crystal	system	theory	remark	result
0.25 ML O(hcp)/Ru(0001)-(2×2)	surface Ru atom (bonded to O and 9 Ru, and to 2 C of the adsorbate; 0.9 Å below the adsorbate-free surface's top heavy atom) beside the adsorbed product of the step Ru(dmbd)(CO)3 → C9H9O3Ru* + H* (Ru(dmbd)(CO)3 dissociates at a C-H bond of one of the diene's methyls; dmbd = 2,3-dimethylbutadiene), coverage 0.99 per nm²	PBEsol ΔSCF on r²SCAN+rVV10 geometries	its lab check passed, but had no case like this; the product may have lower forms	binding energy Eb of the ruthenium 3d5/2 level with respect to the Fermi energy after calibration to one experimental line 280.19 eV; EB(Ru 3d5/2) − EB(substrate Ru 3d5/2) 0.19 eV
clean RuAl(110) surface	surface Ru atom (bonded to H, 6 Al and 4 Ru; level with the adsorbate-free surface's top heavy atom) beside reacted HCOOH (split into CHO2 (on Al and Ru) and H (on Ru)), coverage 1.00 per nm²	RPBE ΔSCF on r²SCAN+rVV10 geometries	its lab check passed, but had no case like this; its calibration, in a metal, may not carry over; other products may be lower	binding energy Eb of the ruthenium 3d5/2 level with respect to the Fermi energy after calibration to one experimental line 278.63 eV